SmCoO3 (samarium cobaltite) (Pnma); r2SCAN; elastic shear modulus 101 GPa; Young's modulus 262 GPa
hexagonal GdCu5, H_i center; r2SCAN; binding energy for single-H insertion 0.13 eV; volume change on inserting one H atom 1.9 Å3; Δμ_tot of the cell upon incorporation of a single H atom -0.01 Bohr magnetons
TmCuPb (P63mc); r2SCAN; volume per atom 21.6 Å³ per atom
ScGeSbO6 (P312), ion: Cr3+, site: Ge; NEVPT2; ⁴A2→⁴T2 transition energy of Cr³⁺ 2.34 eV; Cr³⁺ ⁴T1(F) band energy 3.39 eV